Compound	Space group	System	Theory	Remark	Result	expt.
Ni3Au3Sn2	R-3m	Zn substituting for Au (8-fold site), 8.33% Zn	DFT (PBEsol)	-	near-Fermi-level density of states (DOS, window half-width ≈ 0.4 eV) 0.475 states/eV per atom	-
MgFeF<sub>4</sub>	Cmmm, no. 65	-	PET-OMat-S (machine-learned potential)	-	bulk modulus B<sub>0</sub> 92 GPa	-
ordered In<sub>0.5</sub>Al<sub>0.5</sub>As	P3m1, no. 156	(11-20)-oriented surface, 8.3 Å thick film	DFT (PBEsol)	-	conduction band minimum below the vacuum level 3.9 eV	-
MgAl	P2/m, no. 10	(001)-oriented surface, 22.7 Å thick film	DFT (PBE)	-	near-Fermi-level density of states (DOS, window half-width ≈ 0.2 eV) 0.404 states/eV per atom	-
Li2TaSbO6	R-3	-	SCAN	-	computed maximum gap around the Fermi energy 3.307 eV; computed electronic gap between occupied and empty levels 3.307 eV	-
MoReS<sub>4</sub>	Pmma, no. 51	nanosheet, N = 3 layers	rev-vdW-DF2	-	near-Fermi-level density of states (DOS, window half-width ≈ 0.2 eV) 0.495 states/eV per atom	-
MoGeSi	I4mm, no. 107	(110)-oriented surface, 11.5 Å thick film	rSCAN	doubtful: it includes the strain energy of another functional's geometry	surface energy 2.0 J/m2	-
Hf<sub>2</sub>Ni<sub>2</sub>Al	P4/mbm, no. 127	(100)-oriented surface, 3.5 Å thick film	DFT-LDA	doubtful: it includes the strain energy of another functional's geometry	surface energy 2.7 J/m2	-
CaIn<sub>2</sub>P<sub>2</sub>	P6<sub>3</sub>/mmc, no. 194	-	HSE06@PBE	-	computed minimum direct band gap 1.367 eV	-
Ca<sub>2</sub>BiNbO<sub>6</sub>	Amm2, no. 38	W<sub>Nb</sub>, 1 in every 4 substituted	DFT-LDA	doubtful: it includes the strain energy of another functional's geometry	substitution energy 2.7 eV	-
GaAlS<sub>3</sub>	R3c, no. 161	S<sub>Al</sub><sup>0</sup>, vs. pure elements, 40 atoms/cell	DFT-LDA	doubtful: it includes the strain energy of another functional's geometry	formation enthalpy 4.8 eV	-
ZnTa<sub>2</sub>O<sub>6</sub>	C2, no. 5	(001)-oriented surface, 17.5 Å thick film	DFT (PBEsol)	-	computed band gap 3.9 eV	bulk ZnTa2O6 (Pbcn): band gap = 4.36 eV
orthorhombic TiNiSi	Pnma	(001) surface, 3.5 Å film	DFT-LDA	-	vacuum work function 3.8 eV	-
TaWMo	Fmm2	-	DFT (PBE)	-	near-Fermi-level density of states (DOS, window half-width ≈ 0.2 eV) 0.493 states/eV per atom; mean Fermi velocity ⟨v<sub>F</sub>⟩ 7.450 10⁵ m/s	-
ordered In<sub>0.5</sub>Ga<sub>0.5</sub>S<sub>0.5</sub>Se<sub>0.5</sub>	P3m1, no. 156	-	PBE+D3(BJ)	-	cell parameter a 3.810 Å; unit cell dimension c 16.14 Å; ρ 4.839 g/cm³; mean nearest-neighbour distance 2.508 Å; mean spacing of neighbouring layers 8.068 Å	-
Al3PAs2	P3m1	(11-20) surface, 6.0 Å film	PBE+D3	-	conduction band minimum below the vacuum level 5.1 eV	-
VCrMo2N4	P-3m1	-	DFT (PBE)	doubtful	ΔH<sub>f</sub> -0.6 eV per atom	-
ordered Ga<sub>0.5</sub>Al<sub>0.5</sub>Bi	P-4m2, no. 115	Ge<sub>Ga</sub>, 1 in every 8 substituted	PET-MAD-S 1.6 (machine-learned potential)	-	substitution energy 0.6 eV	-
Si<sub>6</sub>GeC<sub>5</sub>	P31m, no. 157	H<sub>i</sub><sup>0</sup>, vs. pure elements, 36 atoms/cell	DFT (PBEsol)	doubtful: it includes the strain energy of another functional's geometry	formation enthalpy 1.9 eV	-
Ti<sub>2</sub>ZnSi	Pmmm, no. 47	-	DFT (PBEsol)	-	near-Fermi-level density of states (DOS, window half-width ≈ 0.2 eV) 0.761 states/eV per atom; mean Fermi velocity ⟨v<sub>F</sub>⟩ 3.054 10⁵ m/s	-
ordered InP<sub>0.25</sub>As<sub>0.25</sub>Sb<sub>0.5</sub>	R3m, no. 160	P<sub>As</sub><sup>0</sup>, 32 atoms/cell	r2SCAN meta-GGA	doubtful	near-Fermi-level density of states (DOS, window half-width ≈ 0.4 eV) 0.041 states/eV per atom	-
Ta<sub>3</sub>AlC<sub>2</sub> MAX phase	-	W<sub>Ta</sub> (6-fold site), doped with 5.56% tungsten	r2SCAN meta-GGA	-	near-Fermi-level density of states (DOS, window half-width ≈ 0.4 eV) 0.205 states/eV per atom	-
ordered InGa<sub>0.5</sub>Al<sub>0.5</sub>O<sub>3</sub>	R3, no. 146	-	DFT (PBE)	-	ρ 6.353 g/cm³; mean nearest-neighbour distance 1.976 Å; cell parameter a 5.265 Å; unit cell dimension c 13.80 Å; average distance from In to its 6 nearest neighbors 2.209 Å; average distance from Ga to its 6 nearest neighbors 2.053 Å	-
LaCuOSe	P4/nmm, no. 129	Pb<sub>La</sub>, 1 in every 8 substituted	RPBE	doubtful: it includes the strain energy of another functional's geometry	substitution energy 5.5 eV	-